Calculated properties

When electrons in InPS$_{4}$ (I$\bar{4}$) is calculated with r²SCAN + SOC, the highest power factor over relaxation time (300 K) is 12 ×10¹⁰ W/(m K² s), the highest power factor over relaxation time (600 K) is 27 ×10¹⁰ W/(m K² s) and the highest power factor over relaxation time (900 K) is 35 ×10¹⁰ W/(m K² s).
We ran r²SCAN on LaPd$_{2}$Sb$_{2}$ (P4/nmm) (remark: has imaginary modes; without LO-TO splitting) and found that its top optical phonon is 201 cm-1.
We ran r²SCAN on BaAg$_{2}$ZnF$_{8}$ (P$\bar{1}$) (for T = 300 K) and found that its lattice thermal conductivity (a) is 1.8 W/(m K), its lattice thermal conductivity (b) is 2.2 W/(m K) and its lattice thermal conductivity (c) is 1.5 W/(m K).
When MgCdZn$_{2}$Se$_{4}$ (I$\bar{4}$2m) is calculated with r²SCAN and r²SCAN+rVV10 (remark: signs depend on the cell's orientation), the Pockels coefficient (r63) is -2.38 pm/V and the Pockels coefficient (r41) is -2.17 pm/V.
We ran HSE06 on Ba$_{2}$Cu$_{2}$CrF$_{12}$ (P$\bar{1}$) and found that its electronic permittivity is 7.01, its refractive index is 2.65, its birefringence is 2.201, its reflectance below the gap is 0.204 and its electronic polarisability is 35.6 Å³ per formula unit.
We ran r²SCAN on half-Heusler TiRhBi and found that its band gap's slope at 300 K (by thermal expansion) is -0.02 meV/K, its band gap's zero point shift (by thermal expansion) is -2 meV and its band gap's shift at 300 K (by thermal expansion) is -6 meV.
When TeO$_{2}$ (Ima2) is calculated with r²SCAN, the largest longitudinal e is 0.64 C/m², the size of hydrostatic d is 9.8 pC/N, the largest longitudinal g is 178 mV m/N, the largest thickness coupling k2 is 4.8 %, the largest shear thickness coupling k2 is 31.7 % and the largest clamped film e31f is 1.30 C/m².
We ran r²SCAN on mullite-type PbAlO(BO$_{3}$) (for T = 600 K) and found that its frequency below which heat is carried in 100 nm grains (50%) is 61 cm-1 and its frequency below which heat is carried in 100 nm grains (90%) is 421 cm-1.
When Ba$_{3}$Zr$_{2}$TiO$_{9}$ (P$\bar{3}$m1) (for T = 300 K) is calculated with r²SCAN, the frequency below which heat is carried in 100 nm grains (50%) is 150 cm-1 and the frequency below which heat is carried in 100 nm grains (90%) is 281 cm-1.
When SrPdWO$_{6}$ (P312) is calculated with HSE06, the electronic permittivity is 4.73, the refractive index is 2.18, the birefringence is 0.581, the reflectance below the gap is 0.137 and the electronic polarisability is 16.7 Å³ per formula unit.
We ran r²SCAN+U on TlCrP2O7 (P21/c) and found that its mean phonon frequency (Tl) is 49 cm-1, its mean phonon frequency (Cr) is 317 cm-1, its mean phonon frequency (P) is 642 cm-1 and its mean phonon frequency (O) is 522 cm-1.
We ran PBEsol on HSE06 bands + SOC on holes in Bi$_{2}$O$_{2}$Se (I4/mmm) (remark: The mobility isn't shown to be converged with the carriers' mesh of wavevectors; Its two meshes differ by a factor of 1.5 or more, so the mobility and what follows from it may be far off; The power factor isn't converged with the carriers' mesh of wavevectors) and found that its conductivity mass at 300 K (a) is 0.80 m_e and its conductivity mass at 300 K (c) is 23 m_e.